Compound	Space group	Theory	Remark	Magnetic moment [μB/atom]	experiment
rhombohedral Sc2PbS	#160	rev-vdW-DF2	-	0.00	-
YMn4Al8	I4/mmm	r2SCAN meta-GGA	-	0.00	-
tetragonal ScSbS4	#82	r2SCAN+rVV10	-	0.00	-
LiBH4	Ama2	r2SCAN meta-GGA	-	0.00	-
monoclinic Pr2CuFeO6	#14	r2SCAN+U	4f moments left out	0.30	-
Co2MnSi	Imm2	r2SCAN meta-GGA	-	1.51	Co2MnSi (Fm-3m): saturation moment per atom 1.27 μB
tetragonal SrCa2Ti2O7	#139	r2SCAN meta-GGA	-	0.00	-
LiSrCaGe3	Fmmm	r2SCAN meta-GGA	-	0.00	-
delta-hafnium mononitride	-	r2SCAN meta-GGA	-	0.00	-
ABW-type LiZnPO4·H2O	-	r2SCAN+rVV10	-	0.00	-
CdI2-type SiS2	P-3m1	r2SCAN+rVV10	-	0.00	-
layered perovskite Sr2MoO4	-	r2SCAN meta-GGA	-	0.00	-